{"compound": "SnNb₇", "space_group": "I4/mmm, No. 139", "system": "+2.4% (110) biaxial strain, out-of-plane dimension fixed", "method": "HSE06 hybrid DFT", "calculated band gap [eV]": 0.00}
{"compound": "CrLiKO₄", "space_group": "I4̄, No. 82", "system": "+2% biaxial strain parallel to (001)", "method": "DFT (PBEsol)", "calculated band gap [eV]": 3.02}